DFT results

PBEsol on HSE06 geometries predicts that the calcium-oxygen pair (CaAl–ON) in 2H-AlN (charge +1, spin 1/2, about C1 symmetry, nucleus: Al with 4 N at 1.86 to 1.94 Å, 1.94 Å from the atom with the most spin) has a quadrupole coupling constant C<sub>Q</sub>(²⁷Al) of 7.70 MHz and a net unpaired spin inside the atomic Voronoi polyhedron of 0.001 electrons. PBEsol on HSE06 geometries predicts that the fluorine-zirconium pair (FO–ZrAl) in α-Al<sub>2</sub>O<sub>3</sub> (charge +1, spin 1/2, about C1 symmetry, nucleus: Al with 5 O at 1.76 to 2.00 Å, 2.9 Å from the atom with the most spin) has a quadrupole coupling constant C<sub>Q</sub>(²⁷Al) of 4.91 MHz and a net unpaired spin inside the atomic Voronoi polyhedron of 0.046 electrons.